r2SCAN-L gives Hf2PdIr (space group Fm-3m) (remark: doubtful) a mean Fermi velocity of 4.685 10⁵ m/s.
mBEEF predicts that hcp Co (+2% uniaxial strain along [1-100], other dimensions held) (remark: doubtful) has a mean Fermi velocity of 3.604 10⁵ m/s.
HSE06 hybrid DFT gives MgPd2Pt (space group P4/mmm, no. 123) (remark: doubtful) a mean Fermi velocity of 4.725 10⁵ m/s.
DFT (PBEsol) predicts that AuRh (space group P-6m2, no. 187) (on the lattice of IrRh) (remark: doubtful) has a mean Fermi velocity of 2.962 10⁵ m/s.
r2SCAN-L predicts that Nb2NiPt (space group P4/mmm, no. 123) (remark: doubtful) has a mean Fermi velocity of 4.395 10⁵ m/s.
WC gives AuPdSnZr (space group F-43m, no. 216) (on the lattice of ZrPdCuSn) (remark: doubtful) a mean Fermi velocity of 6.513 10⁵ m/s.
WC predicts that CsCl-type FeSi (+2% biaxial strain in the (111) plane) (remark: doubtful) has a mean Fermi velocity of 1.596 10⁵ m/s.
r2SCAN meta-GGA predicts that L12 AgPt3 (-1% uniaxial strain along [110]) has a mean Fermi velocity of 4.375 10⁵ m/s, an energy relative to the unstrained cell of 0.918 meV/atom and a uniaxial stress, positive in tension of -1.932 GPa.
HSE06 hybrid DFT gives Au3Li (space group P4/mmm, no. 123) (remark: doubtful) a mean Fermi velocity of 11.73 10⁵ m/s.
AM05 predicts that LaScS2 (space group R3m) (on the lattice of LaYS2) (remark: doubtful) has a mean Fermi velocity of 3.207 10⁵ m/s.
MS2 gives AuLiPtTi (space group I-4m2, no. 119) (on the lattice of TiPtAuCu) a mean Fermi velocity of 2.930 10⁵ m/s.
r2SCAN-L predicts that AlCaSr2 (space group P4mm, no. 99) (remark: doubtful) has a mean Fermi velocity of 3.402 10⁵ m/s.
r2SCAN meta-GGA gives YIr (space group P63/mmc) a mean Fermi velocity of 3.426 10⁵ m/s.
DFT (PBEsol) gives Cr2FeMo (space group Fm-3m, no. 225) (on the lattice of V2MoFe) (remark: doubtful) a mean Fermi velocity of 1.886 10⁵ m/s.
HSE06 hybrid DFT gives YAg (space group P63/mmc) (remark: doubtful) a mean Fermi velocity of 4.705 10⁵ m/s.
DFT-LDA gives BaSi (space group Cmcm, no. 63) (remark: doubtful) a mean Fermi velocity of 3.172 10⁵ m/s.
WC predicts that Heusler Au2HfIn (remark: doubtful) has a mean Fermi velocity of 7.985 10⁵ m/s.
LDA (VWN) predicts that PdAg3 (space group Pm-3m) has a mean Fermi velocity of 8.859 10⁵ m/s.
r2SCAN meta-GGA predicts that AuAg (space group Pmmn) (remark: doubtful) has a mean Fermi velocity of 11.00 10⁵ m/s.
MS-B86bl gives Ag3Al (space group Pmm2, no. 25) (on the lattice of Ag3In) (remark: doubtful: the cells may differ in a second way, such as a distortion that only some of them made, so their differences needn't come from the stated change) a mean Fermi velocity of 9.835 10⁵ m/s.
r2SCAN meta-GGA predicts that AgSn2 (space group Fm-3m, no. 225) (-1.6% biaxial strain in the (111) plane) (remark: doubtful) has a mean Fermi velocity of 10.99 10⁵ m/s and an energy relative to the unstrained cell of -3.103 meV/atom.
HSE06 hybrid DFT predicts that IrLa2Rh (space group Fm-3m, no. 225) (remark: doubtful) has a mean Fermi velocity of 5.261 10⁵ m/s.
SCAN gives ZnZr3 (space group Pm-3m, no. 221) (remark: doubtful) a mean Fermi velocity of 2.774 10⁵ m/s.
HSE06 hybrid DFT predicts that MgZr3 (space group I4/mmm, no. 139) (-0.75% biaxial strain in the (001) plane) has a mean Fermi velocity of 2.830 10⁵ m/s, an energy relative to the unstrained cell of 1.316 meV/atom and a mean in-plane stress, positive in tension of -1.212 GPa.